Crystal	System	Method	Remark	²⁹Si a_iso [MHz]	²⁹Si anisotropic HFCC A_aniso (A∥ = A_iso + 2A_aniso) [MHz]
Si	Sn_Si-F_i complex, charge 0, spin 1/2, about Cs symmetry, nucleus: Si with 4 Si at 2.33 to 2.37 Å, 3.22 Å from the atom with the most spin, mean of 2 alike	r2SCAN on HSE06 geometries	this charge is never the stable one; probably depends on the cell's size; the isotropic part lacks core polarization	-27.3	0.62